Simulation summary

- 2×1-reconstructed Si$_{0.5}$Ge$_{0.5}$(100) surface, one H per dimer atom, etch step (*Ge)2(*SiH)GeH + H2O(g) → (*Ge)2GeH(OH) + *SiH2 (H2O breaking the Ge-Si dimer bond), 1.22 nm² slab cell: r²SCAN+rVV10 (remark: one random arrangement of the alloy) Ge-O distance at the transition state (a bond that the reaction forms) 2.17 Å, Si-H distance at the transition state (a bond that the reaction forms) 2.30 Å, O-H distance at the transition state (a bond that the reaction breaks) 1.00 Å, Ge-Si distance at the transition state (a bond that the reaction breaks) 3.25 Å, lower bound on the transition state's imaginary frequency 182 cm-1